Computed values

Formula, Space group, Case, Method, Remark, Calculated E_gap [eV], experimental value
Ge1 Se1, -, "freestanding sheet, +1.6% uniaxial strain in its plane, at right angles to a shortest lattice vector, other dimensions held", DFT-PBEsol, -, 2.16, -
Fe2AlO4 spinel, Fd-3m, -, DFT-r2SCAN, -, 0.00, -
Cu6 Mo1 S8 Sn1, "Pm, monoclinic", -, DFT-PBEsol, doubtful: the gap is so narrow that the bands may be crossed or inverted, 0.12, -
K1 O3 Ta1, "Pm3̄m, cubic", -1% biaxial strain in the (001) plane, GW (G0W0 from PBE), -, 3.21, K1 O3 Ta1 (Pm-3m): band gap 3.5 eV (n-type)
ScInAlN3, P3m1, -, PBE0, -, 3.61, -
Ge2 Sn1 Te3, "P3̄m1, trigonal", +2% biaxial strain in the (0001) plane, HSEsol, -, 0.20, -
MgPb2O3, P4mm, -, HSE06@PBE, -, 2.66, -
S4 Sn1 V1, "C2/m, monoclinic", +2.4% uniaxial strain along [001], DFT (LDA), -, 0.00, -
Hf1 S2 Se2 Sn1, -, freestanding sheet, DFT-HSE06, -, 0.16, -
Al1 Ga1 In2 O6, "P6̄m2, hexagonal", "+2.4% uniaxial strain along [0001], other dimensions held", HSE06@PBE, -, 3.25, -
sphalerite ZnTe, -, -, HSE06@PBE, -, 1.90, band gap 2.26 eV (298 K)
3C-SiC, "F4̄3m, cubic", +2% uniaxial strain along [110], HSE06@PBE, -, 2.07, "unstrained SiC (3C, F-43m): band gap 2.39 eV (298 K)"
SrPbTi2O6, Imm2, on the lattice of BaSrTi2O6, DFT-PBEsol, -, 2.19, Pb0.5Sr0.5TiO3 (alloy): optical gap 3.55 eV (film)
Ag1 Cu5 Sn2, "Pm, monoclinic", +0.5% biaxial strain in the (001) plane, RPBE, -, 0.00, -
Al3 As1 P1 Sb1, "P3m1, trigonal", -, DFT-HSE06, -, 1.24, -
Ca3 Ge5 Si1, "R3, rhombohedral", "-2.4% biaxial strain in the (0001) plane, other dimensions held", PBE+D3(BJ), -, 0.00, -
Mo2Ni, Fm-3m, -, DFT (LDA), -, 0.00, -
B4 Mn1 Nb1, "Pmmm, orthorhombic", +1.5% uniaxial strain along [010], DFT-PBEsol, -, 0.00, -
Au1 Rb1 Se1, "Cmcm, orthorhombic", +3% biaxial strain in the (001) plane, WC+SOC, -, 1.57, -
Ba1 Ca1 O6 Ti2, "P4/mmm, tetragonal", -1% uniaxial strain along [001], r2SCANh, -, 3.06, -
Hf1 Pt1 S2 Se2, "P2/m, monoclinic", -, HSE03, -, 0.91, -
H1 O1 Rb1, "P2₁/m, monoclinic", -0.75% biaxial strain in the (010) plane, DFT-HSE06, -, 5.03, -
Si, C2/m, -, DFT-PBE, -, 0.27, Si (α): band gap 1.1 eV
NaCuTe, P4/nmm, -, r2SCANh, -, 1.78, -